the reaction C2H2* → CHC* + H* on Si-terminated NiSi2(111) was studied in harmonic transition-state theory on rev-vdW-DF2 (remark: this method missed its lab check on barriers), where its log10 of the forward rate constant in s⁻¹ at 200 °C equals -1.2, its log10 of the forward rate constant in s⁻¹ at 300 °C equals 1.4, its log10 of the forward rate constant in s⁻¹ at 400 °C equals 3.2, its log10 of the reverse rate constant in s⁻¹ at 300 °C, per site at unit coverages equals 7.4 and its log10 of the reactive sticking coefficient at 300 °C equals -0.2.
The reaction O-H* + MoO2Cl2 → O-MoO2Cl* + HCl (first ligand exchange) on Si(111), with one OH on each top Si atom (1.15 nm² cell) was studied in transition-state theory on RPBE//r²SCAN+rVV10 (remark: r2SCAN+rVV10 missed its lab check on barriers), where its base-10 logarithm of the per-site rate (s⁻¹, per free site) of barrier crossing from the gas at 1 Torr and 100 °C equals -13.6, its base-10 logarithm of the per-site rate (s⁻¹, per free site) of barrier crossing from the gas at 1 Torr and 200 °C equals -10.7, its base-10 logarithm of the per-site rate (s⁻¹, per free site) of barrier crossing from the gas at 1 Torr and 300 °C equals -8.8 and its base-10 logarithm of the per-site rate (s⁻¹, per free site) of barrier crossing from the gas at 1 Torr and 400 °C equals -7.4.
perovskite BaTiO₃:N,F (1 N_O + 1 F_O per 8 f.u.) (lowest arrangement found, stress-free, space group Cm, pseudocubic axes a ≤ b ≤ c) was studied in r²SCAN+rVV10 (remark: not checked against measurements), where its lattice constant a equals 3.976 Å, its b lattice parameter equals 3.976 Å, its cell parameter along the c axis equals 4.088 Å, its cell volume per formula unit equals 64.62 Å3, its mean interoctahedral B–X–B bond angle equals 173.0 ° and its largest cell-angle deviation Δθ_max from 90° equals 0.1 °.
a freestanding (011)-oriented Hf₀.₅Zr₀.₅O₂ thin film 8 cation layers thick, cut from the ferroelectric orthorhombic Pca2_1 phase (polar axis c, Hf and Zr in alternate planes, at +3% biaxial strain, bare, faces named by its polarization as cut) was studied in one-shot HSE06 on r²SCAN+rVV10 orbitals and geometries (remark: not checked against measurements; the film left that phase as it relaxed, and what it became depends on the search), where its (E_slab − N·E_bulk)/(2A), with E_bulk at the same strain as the slab equals 1.256 J/m2 and its formation energy from unstrained monoclinic (P21/c) bulk equals 517.4 meV per cation.
Within r²SCAN on r²SCAN+rVV10 geometries, the reaction Si-O + NH3 → Si-NH2 + H-O of one molecule with one Si-O bond in methyl-terminated OSG (SiCOH) with Me/Si = 1.0 (Si₂₂C₂₂O₃₃H₆₆ cell) (at one 1.63 Å bond picked as typical, with the attacked Si bonded to 3 O and 1 C, and the leaving O to 2 Si at an angle of 148° to the bond) (remark: not checked against measurements; the glass is a bond-switching model) is found to have a ΔE(free molecule + empty glass → pre-reaction complex) of 0.15 eV.
a free-standing (100) slab of tetragonal (P42/nmc) HfO₂ with 8 cation layers (indexed on a 3.6 × 3.6 × 5.2 Å cell, with 3 NH3 taken up on each face per 37 Å² cell) was studied in r²SCAN+rVV10 (remark: not checked against measurements), where its surface stress f along the 5.16 Å cell axis (f > 0 for tension) equals -0.86 N/m, its surface stress perpendicular to the 5.16 Å cell edge (tensile positive) equals 3.15 N/m and its absolute off-diagonal component of the surface stress tensor, with one axis along the 5.16 Å cell edge equals 0.34 N/m.
Within r²SCAN-D4//ωB97X-D3(BJ), the loss of O⁻ from SiO(OH)₂ on gas-phase electron attachment to leave neutral Si(OH)₂ (remark: not checked against measurements) is found to have a minimum energy thermochemically required for the reaction at 0 K of 4.39 eV.
An O atom (neighbours Ga at 1.88 Å (which has 4 O), Zn at 2.02 Å (3 O), Zn at 2.06 Å (5 O), In at 2.34 Å (3 O); 2.62 Å from the defect) at an O vacancy (charge 0; the missing O was bonded to 1 In, 1 Ga and 1 Zn; nearest metals In at 1.6 Å, Ga at 1.6 Å, Zn at 2.7 Å, Zn at 3.1 Å and Ga at 3.4 Å) in amorphous InGaZnO₄ (a-InGaZnO₄) (1 eV broadening, energy scale calibrated to ZnO's measured peak) was studied in r²SCAN with half a core hole (remark: not checked against measurements; a learned potential made the glass), where its O K-edge absorption intensity at the top of peak 1 of 3 (as a cross section) equals 1.24 Mb, its O K-edge absorption cross section at the 2nd of 3 peaks equals 1.07 Mb and its σ_peak (O K-edge XAS, peak 3 of 3) equals 0.80 Mb.
Within DD-PBE0, a peroxide defect formed by hole self-trapping (charge state +2) in amorphous In-Ga-Zn-O (In:Ga:Zn = 2:1:1) (on atoms within a few Å of an O site at the top of the valence band, originally bonded to Ga at 1.84 Å, Zn at 1.87 Å, Zn at 1.89 Å) (remark: a learned potential made the glass; not checked against measurements, and a related check on crystals missed; a single hole may be bound too weakly; one site in one model) is found to have an effective correlation energy U_eff of -0.37 eV.
Within DFT (r2SCAN), a-Ga-Zn-O (Ga:Zn = 5:1) containing an H_i defect (mean over samples) (remark: a learned potential made the glass; not checked against measurements; the RPA puts such levels lower in energy) is found to have an E_CBM − ε(+1/-1) for the lowest-energy site at each q (hydride only at q = -1) of -0.49 eV and a defect level +1/-1 below EC (positive = below the CBM), with each charge state at its minimum-energy site of -0.40 eV.
Within DFT (r2SCAN), Co substituting for Si at the coincidence interface of B20 CoSi(001) with Ti-terminated TiN(111) (substituting for Si 1.1 Å from the interface plane, one antisite atom per 1.15 nm², matched at 6:15 surface cells, rotated by 0°, TiN strained by 1.5% and -2.4%) (remark: not checked against measurements; an idealized interface, with no sites tried inside the TiN; the host has moments that may be an artifact; the interface was relaxed in a higher electronic state) is found to have an impurity segregation energy with respect to a substitutional lattice site in bulk CoSi (negative if bound) of -0.68 eV.
SiH₃SiH₂ on O/Mo(110) at an O precoverage of 8.0 atoms/nm² (1.12 nm² cell) was studied in rev-vdW-DF2 (remark: the layer rearranges into a higher form than its reference, and a lower one may exist; an adsorbate has partly split), where its net adsorbate charge (Bader partitioning of the electron density) equals -0.53 e, its ΔWF on adsorption equals -0.14 eV and its ω_max of the adsorbate (harmonic) equals 2139 cm-1.